With r2SCAN+rVV10, we obtain for Ga_Sn (site 2 of 2) in PtSn2TaSe8 [#156] (with 12.5% gallium) a density of states within about 0.4 eV of the Fermi level of 0.275 states/eV per atom.

Calculations on beta-NaFeO2-type SnMgN2 with DFT-r2SCAN (remark: doubtful: two programs disagree under PBEsol) yield a formation energy of -0.50 eV/atom.

With SevenNet-l3i5 (machine-learned potential), we obtain for Se_As (next to 2 Ga and 2 In) in Ga3InPAs3 [#1] (1 in every 12 substituted) a substitution energy of -0.53 eV.

With DFT-r2SCAN, we obtain for a (10-10)-oriented surface of RhScAs [#189] (t_film = 22.7 Å) a computed band gap of 0.00 eV.

With DFT-PBEsol, we obtain for Zn2Hg2Cd3S7 [#160] an elastic constant C13 of 46.80 GPa, an elastic constant C33 of 113.2 GPa, an elastic constant C44 of 17.00 GPa and a Poisson's ratio (Hill average) of 0.362.

Calculations on neutral Ir_Sc (11-fold site) in Co2IrSc4 [#166] (28-site supercell, all Δμ = 0 relative to the elemental phases) with TM (remark: doubtful: it includes the strain energy of another functional's geometry) yield a formation energy of 0.28 eV.

Calculations on Mn2Sr2BaSi4O14 [#5] with optPBE-vdW yield a largest spin moment on one atom of 3.621 μB.

With sX-LDA, we obtain for a (100)-oriented film of Zn2Cd3S5 (slab thickness ca. 8 Å, Miller indices {110} in the underlying cubic lattice, Te substitution at the outermost S positions) a computed band gap of 1.64 eV.

With HSE06+D3(BJ), we obtain for a sheet of Ni2TeSe3 [R-3m] (2 layers) a density of states within about 0.2 eV of the Fermi level of 0.344 states/eV per atom.

Calculations on Ga9Ag2Mg3 [#12] with MACE-MPA-0 (machine-learned potential) yield a lowest optical phonon at the zone centre (negative if imaginary) of 16.23 cm⁻¹.

With DFT-r2SCAN, we obtain for Ga_Al in AlPt5Si [#123] (1 in every 4 substituted) a substitution energy of 1.14 eV.

With DFT-PBEsol, we obtain for CdHgZn2Te4 [I-4] a bulk modulus of 46 GPa.

With MS0, we obtain for SrLiSb [#129] a computed band gap of 1.04 eV.

Calculations on the (100) surface of W4MoSi10 [C2/m] (8.3 Å film) with DFT-PBEsol yield a work function of 4.54 eV.

With DFT-PBEsol, we obtain for a (0001)-oriented film of CoRh2 (film thickness ~13 Å, {111}-oriented with respect to the parent cubic axes) a density of states within about 0.2 eV of the Fermi level of 1.540 states/eV per atom, a spin polarisation near the Fermi level of -16.37 % and a largest spin moment on one atom of 1.740 μB.

Calculations on perovskite CaRbH3 with DFT (LDA) yield a Poisson's ratio (Hill average) of 0.202, a longitudinal speed of sound in a polycrystal of 4.816 km/s, a transverse speed of sound in a polycrystal of 2.943 km/s and an elastic Debye temperature of 375.9 K.